First-principles data

pristine Mo(110), reaction HfCl4 → HfCl3* + Cl*, 1.12 nm² slab cell, gas phase at 10 Pa; transition-state theory on optB88-vdW//r²SCAN+rVV10 (remark: r2SCAN+rVV10 missed its lab check on sticking probabilities; an unconfirmed saddle; with estimated vibrations); Arrhenius activation energy referenced to the adsorbed state at 250 °C: 0.11 eV; log10 of the first-order rate constant for reaction of the adsorbed species, in s⁻¹, at 250 °C: 12.1; log10 of the forward rate per site in s⁻¹ at 250 °C, ignoring the reverse reaction: 4.1
Ir(111), with a quarter layer of O in fcc hollows (2×2), surface Ir atom (bonded to 9 Ir, and to S of the adsorbate; 1.1 Å below the adsorbate-free surface's top heavy atom) beside intact adsorbed EtSH, coverage 0.98 per nm²; RPBE ΔSCF on r²SCAN+rVV10 geometries (remark: its lab check passed, but had no case like this); BE(Ir 4f7/2) relative to the Fermi edge with single-line experimental calibration: 60.52 eV; XPS chemical shift of Ir 4f7/2 from the substrate component: -0.29 eV
gas-phase dissociation MeOH⁺ → OCH3 + H⁺, parent molecule: methanol; ωB97M-V//ωB97X-D3(BJ) (remark: not checked against measurements); dissociation energy D_0: 7.20 eV
an adatom of Y on free-standing monolayer 2H-MoTe2; r²SCAN+rVV10 (remark: such values missed their lab check); charge-state transition level (-/0) referenced to the VBM: 1.36 eV; charge-state transition level (-/0) under the CBM: -0.19 eV; vacuum-aligned ε(0/-1): -3.71 eV
perovskite SrTiO3 with 1 La for Sr and 1 Al for Ti in 4 formula units, lowest arrangement found, (001) film at -2% biaxial strain, space group P2; DFT-LDA (remark: not checked against measurements; for one orientation of the dopants); deformation energy vs. the unstressed lattice: 32.1 meV per formula unit; average in-plane normal stress (positive in tension): -6.0 GPa
wurtzite CdS, nickel atom occupying a cadmium lattice site; r²SCAN+rVV10 with HSE06 band edges (remark: this method missed its lab check); highest stable charge state: 1 e
amorphous In-Ga-Zn oxide (In:Ga:Zn = 5:1:3), O atom (of a hydroxyl; neighbours Zn at 2.25 Å (which has 5 O), In at 2.33 Å (6 O), In at 2.48 Å (5 O); H at 0.969 Å; 0.97 Å from the defect) at interstitial H (charge +1; as a hydroxyl; nearest metals Zn at 2.6 Å, In at 2.8 Å, Zn at 2.8 Å, In at 2.9 Å and Ga at 3.0 Å); HSE06 on r²SCAN geometries (remark: such values missed their lab check; a learned potential made the glass; includes a lasting rearrangement of the glass); ¹⁷O C_Q: -6.72 MHz; quadrupolar asymmetry parameter η_Q: 0.56
hydroxylated m-HfO2(-111) (2.3 terminal OH and 2.3 μ-OH per nm²), band of the O-H stretch of OH bonded to two Hf (the higher in wavenumber of 2 such; one mode per cell) at the reacting site after the step O-HfCl3* + H2O → O-HfCl2(OH)* + HCl (earlier: HfCl4 binds at O-H and loses Cl as HCl), supercell cross-section 1.3 nm²; DFT (PBEsol) (remark: not checked against measurements; the product may have lower forms; rough, from few k-points); per-cell infrared absorption intensity summed over x and y in the surface plane: 230 km/mol
adsorbed C6H6 on Rh(111); optB88-vdW//rev-vdW-DF2 (remark: the same calculation in rev-vdW-DF2 missed its lab check; some starts fell apart, so it may be short-lived); ΔE_ads (negative for stable adsorption): -2.21 eV; formation energy referenced to gas-phase CH4 and H2: 4.07 eV
Al (space group Fm-3m), Al-site Mn at the (111) ISF; r2SCAN meta-GGA (remark: not checked against measurements; the reference site may not be converged); ΔE_seg (site adjacent to the fault plane, nearest position, negative = segregation favored): 0.016 eV; segregation energy at the lowest-energy site near the fault (negative = bound): -0.008 eV
reaction Ru(EtCp)2* → Ru(EtCp)* + (EtCp)* on Ru(0001) precovered with 3.8 NH per nm², cell cross-section 1.59 nm^2; harmonic transition-state theory on RPBE//rev-vdW-DF2 (remark: a lower path, on which other bonds change too, may exist; the path may rise further; only an estimate, as no saddle converged; may be too fast, as any rise to the separated fragments isn't counted; the reactant is unbound in this method, so this means little); log10 of the forward rate coefficient in s⁻¹ at 200 °C: -8.2; log10 of the forward rate coefficient in s⁻¹ at 300 °C: -4.4; log10 of the forward rate coefficient in s⁻¹ at 400 °C: -1.7
gaseous VO(NH2)3, name: triamidooxovanadium; binary-encounter-Bethe (BEB) theory on Hartree-Fock orbitals with an ωB97M-V threshold (remark: not checked against measurements; Hartree-Fock's electronic state may differ from DFT's); total ionisation cross section σ_ion for 10 eV electrons: 0.152 Å²; total ionisation cross section σ_ion for 12 eV electrons: 0.493 Å²; total ionisation cross section σ_ion for 15 eV electrons: 1.47 Å²; total ionisation cross section σ_ion for 20 eV electrons: 3.83 Å²; total ionisation cross section σ_ion for 30 eV electrons: 7.52 Å²; total ionisation cross section σ_ion for 50 eV electrons: 10.9 Å²
Ni2Si (space group Pnma), one H atom captured by the Si monovacancy, nearest neighbors of H: 5 Ni; r2SCAN meta-GGA; minimum H-Ni distance: 1.78 Å; H–vacancy distance (vacancy on the nearest ideal Si site): 1.25 Å
S_Ru in RuSi(110) (CsCl type, Ru/Si termination, depth 4.2 Å); RPBE on rescaled rev-vdW-DF2 geometries (remark: the same calculation in rev-vdW-DF2 missed its lab check on pure metals); E_sub (S from H2S(g) − H2(g), Ru to Ru(s)): 4.58 eV
pair of neutral Sn and Cs atoms in vacuum, best candidate found for the electronic ground state; scalar-relativistic r²SCAN; energy of the HOMO with the atoms 2.4 Å apart: -2.70 eV; energy of the HOMO with the atoms 2.6 Å apart: -2.80 eV; energy of the HOMO with the atoms 2.8 Å apart: -3.00 eV; energy of the HOMO with the atoms 3 Å apart: -3.13 eV
dissociation of adsorbed CH3CH2CH3 into CH3CHCH3* and H* on Al-terminated Al3Ti(110); harmonic transition-state theory on RPBE//rev-vdW-DF2 (remark: the reactant is unbound in this method, so this means little); log10 of the forward rate coefficient in s⁻¹ at 200 °C: -5.9; log10 of the forward rate coefficient in s⁻¹ at 300 °C: -2.8; log10 of the forward rate coefficient in s⁻¹ at 400 °C: -0.6